Relaxed structures from a DFT study of Te on Si's site next to Te on Si's site in Si (Fd-3m)

They can include metastable forms and reference structures, such as a clean host or a free molecule. Learned potentials proposed many of the starting structures, and made any amorphous part.

A periodic cell (Si214Te2), relaxed in HSE06:
216
Lattice="16.3327 0 0 0 0 16.3327 0 -16.3327 0" pbc="T T T"
Si 0.684 -15.65 0.687
Si 6.129 -15.652 0.681
Si 11.565 -15.652 0.685
Si 3.408 -12.926 0.683
Si 8.846 -12.929 0.681
Si 14.291 -12.926 0.685
Si 0.686 -10.212 0.676
Si 6.126 -10.207 0.681
Si 11.568 -10.207 0.681
Si 3.408 -7.486 0.678
Si 8.846 -7.487 0.681
Si 14.291 -7.49 0.681
Si 0.683 -4.767 0.682
Si 6.125 -4.769 0.678
Si 11.565 -4.768 0.683
Si 3.407 -2.044 0.682
Si 8.851 -2.047 0.676
Si 14.289 -2.044 0.687
Si 4.765 -14.29 2.038
Si 10.206 -14.288 2.043
Si 15.652 -14.287 2.04
Si 2.046 -11.562 2.036
Si 7.485 -11.569 2.042
Si 12.928 -11.567 2.043
Si 15.651 -8.867 2.021
Si 4.766 -8.846 2.041
Si 10.208 -8.846 2.042
Si 2.047 -6.129 2.035
Si 7.486 -6.127 2.041
Si 12.929 -6.125 2.038
Si 4.768 -3.408 2.035
Si 10.201 -3.406 2.036
Si 15.653 -3.407 2.039
Si 2.046 -0.681 2.039
Si 7.506 -0.679 2.021
Si 12.926 -0.68 2.039
Si 3.411 -15.656 3.397
Si 8.846 -15.652 3.398
Si 14.288 -15.648 3.394
Si 0.683 -12.918 3.388
Si 6.126 -12.933 3.401
Si 11.567 -12.928 3.401
Si 3.408 -10.21 3.402
Si 8.846 -10.207 3.401
Si 14.291 -10.207 3.398
Si 0.69 -7.526 3.362
Si 6.123 -7.484 3.404
Si 11.572 -7.487 3.401
Si 3.402 -4.763 3.4
Si 8.849 -4.769 3.402
Si 14.295 -4.772 3.396
Si 6.165 -2.051 3.362
Si 0.687 -2.047 3.396
Si 11.557 -2.044 3.388
Si 2.047 -14.279 4.744
Si 15.652 -6.187 4.701
Si 12.918 -3.408 4.744
Si 4.826 -0.68 4.701
Si 15.65 -0.678 4.744
Si 7.489 -14.29 4.762
Si 12.93 -14.291 4.762
Si 4.766 -11.572 4.761
Si 10.207 -11.568 4.761
Si 15.656 -11.56 4.753
Si 2.047 -8.853 4.759
Si 12.929 -8.85 4.762
Si 7.486 -8.846 4.761
Si 4.761 -6.121 4.766
Si 10.212 -6.127 4.761
Si 2.043 -3.404 4.766
Si 7.492 -3.408 4.759
Si 10.2 -0.684 4.754
Si 0.672 -4.845 6.043
Si 3.484 -2.033 6.043
Si 6.131 -15.656 6.116
Si 0.654 -15.615 6.083
Si 11.549 -15.643 6.111
Si 3.404 -12.934 6.123
Si 8.845 -12.926 6.119
Si 14.282 -12.91 6.111
Si 0.683 -10.206 6.12
Si 6.125 -10.21 6.119
Si 11.565 -10.205 6.119
Si 3.402 -7.488 6.125
Si 8.849 -7.486 6.119
Si 14.295 -7.491 6.116
Si 6.127 -4.763 6.125
Si 11.573 -4.765 6.123
Si 8.846 -2.044 6.12
Si 14.254 -2.014 6.083
Si 15.434 -3.627 7.26
Si 2.267 -0.462 7.26
Si 4.783 -14.279 7.48
Si 10.197 -14.286 7.484
Si 15.657 -14.255 7.467
Si 2.049 -11.562 7.478
Si 7.491 -11.562 7.482
Si 12.925 -11.558 7.484
Si 4.768 -8.853 7.48
Si 10.201 -8.852 7.482
Si 15.653 -8.848 7.481
Si 2.044 -6.122 7.484
Si 7.492 -6.129 7.48
Si 12.918 -6.144 7.48
Si 4.761 -3.404 7.484
Si 10.201 -3.41 7.478
Si 7.488 -0.681 7.481
Si 12.895 -0.685 7.467
Te 1.197 -2.558 8.33
Si 14.137 -15.498 8.747
Si 8.84 -15.65 8.844
Si 0.681 -12.91 8.846
Si 6.14 -12.918 8.844
Si 11.538 -12.899 8.839
Si 3.407 -10.206 8.844
Si 8.851 -10.212 8.841
Si 14.289 -10.201 8.844
Si 0.687 -7.491 8.84
Si 6.165 -7.526 8.837
Si 11.557 -7.5 8.844
Si 8.846 -4.767 8.844
Si 6.131 -2.048 8.84
Si 11.549 -2.041 8.846
Si 3.444 -15.615 8.873
Si 3.485 -4.845 8.855
Si 14.254 -4.805 8.873
Si 2.06 -14.255 10.202
Si 7.488 -14.287 10.208
Si 12.87 -14.231 10.234
Si 4.774 -11.56 10.203
Si 10.195 -11.556 10.212
Si 15.651 -11.554 10.208
Si 7.506 -8.867 10.209
Si 2.046 -8.848 10.207
Si 12.926 -8.848 10.208
Si 4.827 -6.187 10.208
Si 10.2 -6.134 10.203
Si 15.65 -6.144 10.21
Si 7.488 -3.407 10.207
Si 12.895 -3.421 10.202
Si 4.783 -0.678 10.21
Si 10.193 -0.679 10.208
Te 15.599 -0.627 10.26
Si 2.267 -3.628 10.426
Si 6.133 -15.648 11.572
Si 11.547 -15.65 11.571
Si 3.416 -12.91 11.578
Si 8.842 -12.926 11.569
Si 14.289 -12.908 11.571
Si 0.683 -10.201 11.57
Si 6.129 -10.207 11.569
Si 11.565 -10.203 11.569
Si 3.411 -7.491 11.565
Si 8.846 -7.49 11.569
Si 14.288 -7.494 11.572
Si 0.654 -4.805 11.606
Si 6.131 -4.772 11.565
Si 11.549 -4.776 11.578
Si 3.444 -2.015 11.606
Si 8.84 -2.044 11.57
Si 0.78 -15.498 11.723
Si 14.137 -2.141 11.723
Si 4.765 -14.291 12.929
Si 10.197 -14.284 12.937
Si 2.043 -11.558 12.935
Si 7.484 -11.567 12.932
Si 12.923 -11.558 12.937
Si 4.765 -8.85 12.93
Si 10.207 -8.845 12.932
Si 15.652 -8.848 12.934
Si 2.047 -6.144 12.942
Si 7.489 -6.125 12.93
Si 12.93 -6.126 12.929
Si 4.783 -3.408 12.942
Si 10.197 -3.403 12.935
Si 7.488 -0.68 12.934
Si 15.626 -14.231 12.989
Si 15.657 -3.421 12.965
Si 2.06 -0.685 12.965
Si 12.871 -0.654 12.989
Si 8.842 -15.652 14.295
Si 3.416 -15.643 14.311
Si 14.289 -15.65 14.313
Si 0.688 -12.899 14.321
Si 6.126 -12.928 14.292
Si 11.567 -12.928 14.292
Si 3.408 -10.205 14.295
Si 8.846 -10.207 14.291
Si 14.291 -10.203 14.295
Si 0.683 -7.5 14.303
Si 6.126 -7.487 14.288
Si 11.567 -7.486 14.292
Si 3.404 -4.765 14.287
Si 8.845 -4.768 14.295
Si 14.282 -4.776 14.311
Si 0.681 -2.041 14.311
Si 6.139 -2.044 14.303
Si 11.538 -2.049 14.321
Si 4.766 -6.127 15.648
Si 2.043 -14.286 15.663
Si 7.484 -14.288 15.653
Si 12.923 -14.284 15.662
Si 4.766 -11.568 15.653
Si 10.206 -11.567 15.653
Si 15.648 -11.556 15.664
Si 2.046 -8.852 15.659
Si 7.485 -8.846 15.652
Si 12.928 -8.845 15.653
Si 10.207 -6.126 15.653
Si 15.656 -6.134 15.66
Si 2.049 -3.41 15.659
Si 7.491 -3.406 15.659
Si 12.925 -3.403 15.663
Si 4.774 -0.684 15.66
Si 10.195 -0.676 15.664
Si 15.651 -0.679 15.667
